DFT results

crystal  symmetry  system  method  remark  net magnetization [μB per atom]
Na2VO3  Cmc2_1  lattice fixed to that of Na2SiO3  GGA-PBE  -  0.17
Ge2VBiS5  P3m1  at p = 3 GPa  rVV10  -  0.22
Rb2VOF5  Cmcm  -  PBE+U  -  0.00
beta-MnO2  P42/mnm  -  PBE+D3(BJ)  not the ground state  1.00